formula	space group	system	theory	remark	result
TiV2Ir	F-43m, cubic	-	vdW-DF-cx	-	theoretical E_gap 0.0 eV
CaPdAlSi2	I-4m2, tetragonal	(100) biaxial strain, ε∥ = +3.6%, ε⊥ = 0	HSE06	without LO-TO splitting	highest optical phonon frequency at Γ 371 1/cm
Lu2Hf2O7	C2/m, monoclinic	-	HSE06	-	ΔHf -3.6 eV per atom
Ta2PtAl3	P3m1	-	r2SCAN+SOC	-	electronic DOS in a window of about ±0.2 eV centered on the Fermi energy 0.699 states/eV per atom
Mg3CdZn4Se8	P3m1	on the lattice of Mg3CdZn4S8	DD-r2SCANH	-	theoretical smallest direct gap 3.097 eV
PNO2F6	C2/m, monoclinic	under an applied pressure of 1 GPa	r2SCAN+D3(BJ)	without LO-TO splitting	highest optical phonon frequency at Γ 2446 1/cm
Y4Ir3Pd	P4/mmm, tetragonal	-	rMS-RPBEl	-	electronic DOS in a window of about ±0.2 eV centered on the Fermi energy 0.520 states/eV per atom
Li2MgZnN2	R3m, rhombohedral	-	PBEsol+U	-	hole conductivity effective mass (directional harmonic mean) 0.437 mₑ